Computed values

At the r²SCAN level, hexagonal Ca$_{2}$VIr$_{3}$ [P6$_{3}$/mmc, #194] shows a plasma frequency of 3.8 eV, an rms Fermi velocity of 0.39 ×10⁶ m/s, a DOS at E$_{F}$ summed over both spin channels of 0.61 per eV per atom, an electron–phonon coupling constant λ of 0.46, a λ$_{tr}$ of 0.50 and an energy below which phonons contribute 50% of the transport coupling constant λ$_{tr}$ of 15 meV.

At the r²SCAN+U level, rhombohedral ScAlCr$_{2}$O$_{6}$ [R3, #146] shows a √⟨u_c²⟩ of Sc at 298 K of 0.061 Å, an rms vibrational amplitude of scandium in a direction perpendicular to c at 298 K of 0.059 Å, a √⟨u_c²⟩ of Al at 298 K of 0.059 Å, an rms vibrational amplitude of aluminum in a direction perpendicular to c at 298 K of 0.057 Å, a √⟨u_c²⟩ of Cr at 298 K of 0.053 Å and an rms vibrational amplitude of chromium in a direction perpendicular to c at 298 K of 0.051 Å.

At the r²SCAN + spin-orbit coupling level, holes in tetragonal Ag$_{2}$BeSnSe$_{4}$ [I-4, #82] (remark: The undoped crystal's own electrons and holes change the coefficient by 10 μV/K or more up to 10¹⁸ per cm³ at 900 K, and the second set's often at heavier doping and lower temperature too. Those values hang on the gap, and on giving electrons and holes the same relaxation time. r2SCAN usually makes a gap too narrow. HSE06 gives these bands a gap of 1.39 eV) shows a Seebeck coefficient (1e+18 cm⁻³ doping, 300 K) of 511 μV/K, a Seebeck coefficient (1e+19 cm⁻³ doping, 300 K) of 320 μV/K, a Seebeck coefficient (1e+20 cm⁻³ doping, 300 K) of 169 μV/K and a Seebeck coefficient (1e+21 cm⁻³ doping, 300 K) of 89 μV/K.

According to r²SCAN, rhombohedral CaBi$_{2}$SnO$_{6}$ [R3, #146] has a dimensionless Fröhlich coupling strength for electrons of 2.79, a polaron binding energy E$_{pol}$ (electron) of 154 meV, a polaron effective mass m*$_{p}$ (electron) of 1.8 m₀, a Fröhlich polaron coupling constant for holes of 9.28 and a mean energy of the longitudinal polar phonons of 53 meV.